Simulation summary

[HSE06 hybrid DFT] monoclinic HfO2, interstitial H adjacent to In on the Hf site, global-minimum configuration found for each charge state (remark: not checked against measurements): transition level ε(+/0) measured from the VBM = 0.40 eV, pressure coefficient of the (+1/0) transition level relative to the valence band maximum = -5 meV/GPa, linear pressure coefficient of E_CBM − ε(+1/0) = 5 meV/GPa
[DD-RSH-CAM] HfZrO4 (P21), Cd on Zr's site, an ordered alloy: transition level ε(0/2−) measured from the VBM = 1.88 eV, transition level ε(0/2−) measured down from the CBM = 4.84 eV